amorphous indium gallium oxide with an atomic In:Ga ratio of 1:5, Ga atom (bonded to 4 O; 3.60 Å from the defect) at an O vacancy holding one H (charge -1; as H on metal; the missing O was bonded to 1 In and 2 Ga; nearest metals Ga at 1.8 Å, In at 2.1 Å, Ga at 2.1 Å, Ga at 3.4 Å and Ga at 3.6 Å); r2SCAN (remark: not checked against measurements; a learned potential made the glass; metals trap two of the electrons, and in HSE06 such forms are almost never as stable as charge +1; without the cell's charged background, about 0.2 eV higher per unit of positive charge; with the core hole its sign may differ); initial-state Ga 1s binding-energy shift (relative to its element's mean in the defect-free film): -0.27 eV; initial-state Ga 1s binding-energy shift (relative to the same atom without the defect): -0.05 eV
amorphous indium gallium oxide with an atomic In:Ga ratio of 1:1, Ga atom (bonded to 6 O; 3.72 Å from the defect) at an O vacancy with one H 3.3 Å away (charge -1; as H on metal; the missing O was bonded to 1 In and 2 Ga; the metals nearest to the vacant site are In at 1.5 Å, Ga at 1.7 Å, Ga at 2.7 Å, Ga at 3.5 Å and In at 3.7 Å); r2SCAN (remark: not checked against measurements; a learned potential made the glass; metals trap two of the electrons, and in HSE06 such forms are almost never as stable as charge +1; without the cell's charged background, about 0.2 eV higher per unit of positive charge; with the core hole its sign may differ); initial-state Ga 1s binding-energy shift (relative to its element's mean in the defect-free film): -0.10 eV; initial-state Ga 1s binding-energy shift (relative to the same atom without the defect): 0.18 eV
amorphous Ga-Zn oxide (Ga:Zn = 1:1), Ga atom (bonded to 4 O; 3.67 Å from the defect) at interstitial H (charge +1; as a hydroxyl; nearest metals Zn at 2.2 Å, Ga at 2.3 Å, Zn at 2.4 Å, Zn at 2.6 Å and Ga at 2.6 Å); r2SCAN (remark: not checked against measurements; a learned potential made the glass; without the cell's charged background, about 0.2 eV higher per unit of positive charge; with the core hole its sign may differ); initial-state Ga 1s binding-energy shift (relative to its element's mean in the defect-free film): 0.38 eV; initial-state Ga 1s binding-energy shift (relative to the same atom without the defect): 0.02 eV
amorphous-phase Ga2O3, Ga atom (neighbours O at 1.93, 1.96, 1.96, 2.01 and 2.23 Å; H at 1.64 Å; nearest metal Ga at 2.90 Å; 1.64 Å from the defect) at interstitial H (charge -1; as H on metal; nearest metals Ga at 1.6 Å, Ga at 2.0 Å, Ga at 2.7 Å, Ga at 2.9 Å and Ga at 2.9 Å); r2SCAN (remark: not checked against measurements; a learned potential made the glass; usually not the lowest form at this charge; without the cell's charged background, about 0.2 eV higher per unit of positive charge; with the core hole its sign may differ); initial-state Ga 1s binding-energy shift (relative to its element's mean in the defect-free film): -0.41 eV; initial-state Ga 1s binding-energy shift (relative to the same atom without the defect): -0.58 eV